{"compound": "CrAg8", "space_group": "I4/mmm", "method": "HSE06", "E_form [eV per atom]": 0.04}
{"compound": "tetragonal potassium indium hydride K2InH5", "space_group": "P4/mmm, #123", "method": "RPA@r2SCAN", "E_form [eV per atom]": -0.06}
{"compound": "tetragonal indium gallium aluminum arsenide InGa2AlAs4", "space_group": "I-4, #82", "method": "PBEsol", "E_form [eV per atom]": -0.31}
{"compound": "rhombohedral scandium bismuth silver selenide Sc3Bi2AgSe8", "space_group": "R3m, #160", "method": "BEEF-vdW", "E_form [eV per atom]": -1.04}
{"compound": "tetragonal intermetallic AgGaSn2", "space_group": "P4/mmm, #123", "method": "HSE06", "E_form [eV per atom]": 0.11}
{"compound": "SrMg2ZnGa", "space_group": "I4mm", "method": "MS2", "E_form [eV per atom]": -0.22}
{"compound": "trigonal magnesium cadmium zinc sulfide Mg3CdZn4S8", "space_group": "P3m1, #156", "method": "PBEsol", "E_form [eV per atom]": -1.01}
{"compound": "trigonal VSi2C3", "space_group": "P3m1, #156", "method": "RPA@PBEsol", "remark": "doubtful: it includes the strain energy of another functional's geometry", "E_form [eV per atom]": -0.03}